SnHgAg$_{2}$SeS$_{3}$ in Cm was studied in hybrid DFT (HSE06), where its calculated electronic band gap equals 0.81 eV.

K4CdBr6 in R-3c was studied in hybrid DFT (HSE06), where its calculated electronic band gap equals 4.51 eV.

Within hybrid DFT (HSE06), Ba3As2O in Pbam is found to have a calculated electronic band gap of 1.08 eV.

Ba$_2$BiTe in Cmcm was studied in hybrid DFT (HSE06), where its calculated electronic band gap equals 0.00 eV.

Within hybrid DFT (HSE06), Tl$_3$Tm$_3$NpS$_8$ in R-3m (remark: 4f levels left out) is found to have a calculated electronic band gap of 1.81 eV.

Within hybrid DFT (HSE06), BaAg$_2$SiSeS$_3$ in Cm is found to have a calculated electronic band gap of 1.82 eV.

Within hybrid DFT (HSE06), BaMnBr6 in C2/c is found to have a calculated electronic band gap of 0.79 eV.

HoCuPb in P63mc was studied in hybrid DFT (HSE06) (remark: 4f levels left out), where its calculated electronic band gap equals 0.00 eV.

Cu2MnCr3S8 in Pmna was studied in hybrid DFT (HSE06), where its calculated electronic band gap equals 0.00 eV.

GeH$_2$At$_2$ in C2/m was studied in hybrid DFT (HSE06), where its calculated electronic band gap equals 2.08 eV.

K3Mn2Br2F5 in I4/mmm was studied in hybrid DFT (HSE06), where its calculated electronic band gap equals 5.22 eV.

Measurements on Nb (Im-3m) find a band gap of 0 eV (a metal, no gap). niobium in P-1 was studied in DFT (r2SCAN), where its calculated electronic band gap equals 0.00 eV.

K$_8$Bi$_2$Te in Immm was studied in hybrid DFT (HSE06), where its calculated electronic band gap equals 0.77 eV.

CsGaThS$_4$ in P2$_1$/m was studied in hybrid DFT (HSE06), where its calculated electronic band gap equals 3.05 eV.

NaBaPdF6 in C2 was studied in hybrid DFT (HSE06), where its calculated electronic band gap equals 2.91 eV.

Sr$_2$ScRhO$_5$ in Cmc2$_1$ was studied in hybrid DFT (HSE06), where its calculated electronic band gap equals 2.90 eV.

LaCu in Pm-3m was studied in DFT (r2SCAN), where its calculated electronic band gap equals 0.00 eV.

Within hybrid DFT (HSE06), PtVTe$_2$ in P2$_1$/c is found to have a calculated electronic band gap of 0.00 eV.

Within hybrid DFT (HSE06), Tl$_3$PbIn$_3$Br$_8$ in R-3m is found to have a calculated electronic band gap of 2.19 eV.

Within hybrid DFT (HSE06), CsTlPb$_2$Br$_6$ in R3 is found to have a calculated electronic band gap of 2.93 eV.

RbLiSnSe2 in C2/m was studied in r²SCAN+rVV10, where its calculated electronic band gap equals 1.46 eV.

PuOSe in P4/nmm was studied in hybrid DFT (HSE06), where its calculated electronic band gap equals 0.37 eV.

Within hybrid DFT (HSE06), SrHfSiO5 in C2/c is found to have a calculated electronic band gap of 6.47 eV.

Tl$_2$SeBr$_6$ in P2$_1$/c was studied in r²SCAN+rVV10, where its calculated electronic band gap equals 1.80 eV.

Ba$_4$BiTe$_2$Cl in I4/mmm was studied in r²SCAN+rVV10, where its calculated electronic band gap equals 0.68 eV.

SrCe$_2$Se$_2$F$_4$ in I4/mmm was studied in hybrid DFT (HSE06), where its calculated electronic band gap equals 2.16 eV.

KCrAs2OSe6 in C2 was studied in hybrid DFT (HSE06), where its calculated electronic band gap equals 1.93 eV.

Within hybrid DFT (HSE06), Br4 Cs2 S2 U1 in C2/m is found to have a calculated electronic band gap of 2.55 eV.

magnesium zirconate in R-3 was studied in hybrid DFT (HSE06), where its calculated electronic band gap equals 6.23 eV.

CdC2O4·3H2O in P-1 was studied in hybrid DFT (HSE06), where its calculated electronic band gap equals 5.39 eV.

NaAg2SbCl6 in R3 was studied in hybrid DFT (HSE06), where its calculated electronic band gap equals 4.08 eV.

LiPbBrF2 in Cmcm was studied in DFT (r2SCAN), where its calculated electronic band gap equals 4.25 eV.